## cubic silica (Fd-3m)
r2SCAN meta-GGA results
remark: doubtful
hole mass (harmonic mean over directions): 1.542 m_e